With RPBE, we obtain for LuScN2 [P4/mmm] an atomic volume of 12.8 A^3/atom.

Calculations on Zr5C2N3 [R-3m] with DFT (PBEsol) yield an E_f of -1.57 eV per atom.

With DFT (r2SCAN), we obtain for MgZn7S6Se2 [P3m1] an E_f of -1.02 eV per atom.

Calculations on In3GaO6 [R3] with PBE0@PBE yield a calculated direct band gap of 3.700 eV.